Computed values

Mg-doped wurtzite BeO with Mg on 25% of cation sites, fully relaxed, single Be36Mg12O48 SQS, single domain by DFT-PBEsol (remark: not checked against measurements) -> piezoelectric coefficient d33 6.7 pm/V, piezoelectric coefficient d31 -3.0 pm/V, piezoelectric coefficient d15 -2.3 pm/V, d33,f (clamped film, along c) 4.42 pm/V